| Crystal | System | Theory | Remark | Trap energy E_T − E_V for the -1/-2 transition, with respect to the Si0.75Ge0.25 valence band [eV] |
|---|---|---|---|---|
| germanium vacancy close to the interface between SiO2 and Si0.75Ge0.25(110) strained to the Si lattice constant | 4.8 Å into Si0.75Ge0.25 from interface no. 1, site having 1 Ge and 3 Si atoms as bonding partners | HISS | one site in one model; the carrier is trapped on other atoms nearby; the same calculation in HSE06 missed its lab check | 0.88 |